Formula, Space group, System, Functional, Remark, Result
GaBPAs, R3m, +2.4% biaxial strain in the (0001) plane, DFT-LDA, without LO-TO splitting, highest Γ-point phonon frequency 720 cm-1
AsGeLu4Se2, "P2/m, No. 10", -, HSE06 hybrid DFT, doubtful: it includes the strain energy of another functional's geometry, ΔEf -1.64 eV per atom
AlCoMoTi3, "Amm2, No. 38", -, r2SCAN meta-GGA, -, ΔEf -0.32 eV per atom
AlBaGa6InSr, "Imm2, No. 44", "under biaxial strain of +2% in the (010) plane, other dimensions fixed", r2SCAN meta-GGA, -, average nearest-neighbor distance 2.839 Å; min. In–1NN distance 2.726 Å; longest center-to-vertex distance in the In coordination polyhedron 2.827 Å
CaMgAg3AuIn2, R3m, R3m order with 17% unlike pairs, rMS-RPBEl, -, DOS near EF (about ±0.4 eV) 0.309 states/eV per atom
Fe4W, "I4/m, No. 87", -, r2SCAN meta-GGA, doubtful, volumetric mass density 12.11 g cm⁻³; average nearest-neighbor distance 2.392 Å; cell parameter a 5.635 Å; unit-cell edge length c 3.516 Å; mean distance d_avg of the 12 nearest atoms from the Fe site 2.504 Å
AgNi2S4V, "P-42m, No. 111", -, DFT-LDA, doubtful: the smearing may have much effect on the result, magnetization M 0.00 μ_B/atom
Li4CdN2, C2/m, +2.4% biaxial strain in the (0001) plane, DFT-LDA, doubtful, effective mass of electrons 0.63 m₀
Ti2Ru4Ni2B, I4/mmm, -, DFT (PBEsol), -, DOS near EF (about ±0.2 eV) 0.552 states/eV per atom; Hill-averaged shear modulus GH 117.4 GPa; Young's modulus (Voigt–Reuss–Hill average) 305.5 GPa; stiffness matrix element C11 423.8 GPa; stiffness matrix element C12 157.5 GPa; stiffness matrix element C13 202.9 GPa
Ru4CoIr7, C2, "-3.6% uniaxial strain along [010], other dimensions held", r2SCAN meta-GGA, -, average nearest-neighbor distance 2.569 Å; min. Ru–1NN distance 2.559 Å; longest center-to-vertex distance in the Ru coordination polyhedron 2.696 Å
Al5Ni, "P-3m1, No. 164", -, rSCAN, -, DOS near EF (about ±0.2 eV) 0.366 states/eV per atom
C6H12N4O8Si, P-1, -, HSE06+D3(BJ), -, calculated bandgap energy 4.80 eV
Ti2Zr2O, P4/mmm, on the lattice of Hf2Zr2O, SevenNet-0 (machine-learned potential), -, Hill-averaged shear modulus GH 27.24 GPa; Young's modulus (Voigt–Reuss–Hill average) 71.94 GPa; stiffness matrix element C11 187.0 GPa; stiffness matrix element C12 76.67 GPa; stiffness matrix element C13 67.06 GPa; stiffness matrix element C33 47.94 GPa
Hf2CAs, P63/mmc, -1% biaxial strain in the (0001) plane, HISS, -, average volume per atom 15.5 Å³/atom
As2Li2Th, "P-3m1, No. 164", -, DFT (PBEsol), -, lowest optical phonon frequency at Γ (imaginary shown as negative) 125.7 cm-1
AsNiZr, "Cmcm, No. 63", -, HSE06+D3(BJ), -, DOS near EF (about ±0.2 eV) 0.537 states/eV per atom